Calculated properties

Tl3Sr2NpS6 in C2/m, No. 12
functional: r2SCAN+rVV10
density of states effective mass for electrons: 9.9 m0
effective conduction band density of states (300 K): 7.8e+20 per cm³
separation between the lowest conduction band and the next one of the same spin: 0.08 eV
m_h*: 1.0 m0
valence band DOS mass: 1.1 m0
hole effective density of states (Nv) at room temperature: 2.7e+19 per cm³

RbYNiCl6 in P312, No. 149
functional: r2SCAN+U+rVV10
density of states effective mass for electrons: 11 m0
effective conduction band density of states (300 K): 9.4e+20 per cm³
separation between the lowest conduction band and the next one of the same spin: 0.00 eV
E_CBM(opposite spin) − E_CBM: 1.59 eV
m_h*: 9.2 m0
valence band DOS mass: 7.4 m0

Ag2Mo3Te3O16 in C2, No. 5
functional: r2SCAN
density of states effective mass for electrons: 2.5 m0
effective conduction band density of states (300 K): 1e+20 per cm³
gap to the next-higher conduction band: 0.08 eV
m_h*: 9.8 m0
valence band DOS mass: 6.5 m0
hole effective density of states (Nv) at room temperature: 4.1e+20 per cm³

KSrTaS4 in P2_1/m, No. 11
functional: r2SCAN+rVV10
density of states effective mass for electrons: 1.6 m0
effective conduction band density of states (300 K): 5.2e+19 per cm³
gap to the next-higher conduction band: 0.30 eV
m_h*: 1.3 m0
valence band DOS mass: 3.9 m0
hole effective density of states (Nv) at room temperature: 1.9e+20 per cm³

C3H5NS2 in P-1, No. 2
functional: r2SCAN+rVV10
density of states effective mass for electrons: 4.2 m0
effective conduction band density of states (300 K): 2.2e+20 per cm³
gap to the next-higher conduction band: 0.23 eV
m_h*: 1.4 m0
valence band DOS mass: 1.5 m0
hole effective density of states (Nv) at room temperature: 4.7e+19 per cm³

Ag2FeGeS4 in I-4
functional: r2SCAN
density of states effective mass for electrons: 1.7 m0
effective conduction band density of states (300 K): 5.6e+19 per cm³
separation between the lowest conduction band and the next one of the same spin: 0.41 eV
m_h*: 2.9 m0
valence band DOS mass: 4.2 m0
hole effective density of states (Nv) at room temperature: 2.2e+20 per cm³

C5H5BO4 in P21/c
functional: r2SCAN+rVV10
density of states effective mass for electrons: 11 m0
effective conduction band density of states (300 K): 8.9e+20 per cm³
gap to the next-higher conduction band: 0.00 eV
m_h*: 2.5 m0
valence band DOS mass: 4.6 m0
hole effective density of states (Nv) at room temperature: 2.5e+20 per cm³

Rb4NaPa3Se8 in R-3m, No. 166
functional: r2SCAN+rVV10
density of states effective mass for electrons: 5.1 m0
effective conduction band density of states (300 K): 2.9e+20 per cm³
separation between the lowest conduction band and the next one of the same spin: 0.00 eV
valence band DOS mass: 17 m0
hole effective density of states (Nv) at room temperature: 1.8e+21 per cm³
energy separation to the next valence band of the same spin: 0.02 eV

Rb2ZnI4 (rubidium tetraiodozincate) in P2_1/m, No. 11
functional: r2SCAN+rVV10
density of states effective mass for electrons: 0.47 m0
effective conduction band density of states (300 K): 8e+18 per cm³
gap to the next-higher conduction band: 0.51 eV
m_h*: 0.93 m0
valence band DOS mass: 2.3 m0
hole effective density of states (Nv) at room temperature: 8.9e+19 per cm³

Cs2Ag3Br5 in C2/m, No. 12
functional: r2SCAN+rVV10
density of states effective mass for electrons: 0.37 m0
effective conduction band density of states (300 K): 5.7e+18 per cm³
gap to the next-higher conduction band: 1.57 eV
m_h*: 1.9 m0
valence band DOS mass: 6.1 m0
hole effective density of states (Nv) at room temperature: 3.7e+20 per cm³

KLaMgS3 in Pnma, No. 62
functional: r2SCAN+rVV10
density of states effective mass for electrons: 4.4 m0
effective conduction band density of states (300 K): 2.3e+20 per cm³
gap to the next-higher conduction band: 0.00 eV
m_h*: 1.2 m0
valence band DOS mass: 1.6 m0
hole effective density of states (Nv) at room temperature: 5.2e+19 per cm³

Li4MnFe3(BO3)4 in P1
functional: r2SCAN+U
density of states effective mass for electrons: 0.98 m0
effective conduction band density of states (300 K): 2.5e+19 per cm³
separation between the lowest conduction band and the next one of the same spin: 0.08 eV
valence band DOS mass: 21 m0
hole effective density of states (Nv) at room temperature: 2.4e+21 per cm³
energy separation to the next valence band of the same spin: 0.21 eV

Ag3(AsF6)F6 in P-1, No. 2
functional: r2SCAN
density of states effective mass for electrons: 1.4 m0
effective conduction band density of states (300 K): 4.2e+19 per cm³
separation between the lowest conduction band and the next one of the same spin: 0.82 eV
E_CBM(opposite spin) − E_CBM: 0.25 eV
m_h*: 4.6 m0
valence band DOS mass: 4.5 m0

Rb2TlHoF6 in I4/m, No. 87
functional: r2SCAN
density of states effective mass for electrons: 2.5 m0
effective conduction band density of states (300 K): 9.6e+19 per cm³
gap to the next-higher conduction band: 0.74 eV
m_h*: 1.6 m0
valence band DOS mass: 3.7 m0
hole effective density of states (Nv) at room temperature: 1.8e+20 per cm³

Ag2MgSiS4 in I-42m, No. 121
functional: r2SCAN
density of states effective mass for electrons: 0.26 m0
effective conduction band density of states (300 K): 3.3e+18 per cm³
gap to the next-higher conduction band: 1.29 eV
m_h*: 1.4 m0
valence band DOS mass: 3.1 m0
hole effective density of states (Nv) at room temperature: 1.4e+20 per cm³

Ta3TeI4Cl3 in P3m1, No. 156
functional: r2SCAN+rVV10
density of states effective mass for electrons: 4.6 m0
effective conduction band density of states (300 K): 2.5e+20 per cm³
gap to the next-higher conduction band: 0.90 eV
m_h*: 9.6 m0
valence band DOS mass: 16 m0
hole effective density of states (Nv) at room temperature: 1.6e+21 per cm³